Simulation summary

At the r²SCAN level, D03 Fe3Ga shows a DOS near E_F (about ±0.4 eV) of 0.753 states/eV per atom, a spin polarization P close to the Fermi level of -56.16 % and a largest local spin magnetic moment μ_spin of 2.666 μ_B. As measured, Fe3Ga (Fm-3m) has an ordered moment of 2.18 μB (for Fe, 298 K, site D).
At the HSE12 level, Hf3ZrIn3 (space group P63/m) shows a DOS near E_F (about ±0.4 eV) of 0.402 states/eV per atom.
At the HSEsol level, a Sn_In center in Au5 In2 Pd1 (space group Pbam, no. 55) (1 of 8 replaced) shows a DOS near E_F (about ±0.4 eV) of 0.287 states/eV per atom.
According to LDA, a Vac_Ge[0] center (site 1 of 2) in dinickel germanide (Ni2Ge) (space group P-62m, no. 189) (calculated in a cell of 27 atoms) has a DOS near E_F (about ±0.4 eV) of 0.744 states/eV per atom.
According to GGA-PBEsol, a Rh_Ru[0] center (site 11 of 11) in Rh1 Ru15 (space group Amm2, no. 38) (calculated in a cell of 48 atoms) has a DOS near E_F (about ±0.4 eV) of 0.817 states/eV per atom.
At the HISS level, Hf1 P6 Zr5 (space group C2/m, no. 12) shows a DOS near E_F (about ±0.4 eV) of 0.412 states/eV per atom.
According to MS-B86bl, I substituting for Te (site 1 of 2) in Sc4SbTe3 (space group C2/m) (1 in 18) has a DOS near E_F (about ±0.4 eV) of 0.671 states/eV per atom.
At the r²SCAN level, Rh substituting for Nb in L12 NbRu3 (space group Pm-3m) (1 in 8) shows a DOS near E_F (about ±0.4 eV) of 1.026 states/eV per atom.